First-principles data

Mn₃ClF₅ (space group No. 8) by r²SCANh → calculated least direct gap 4.03 eV, density 3.80 g/cm³, energy above competing phases 36 meV/atom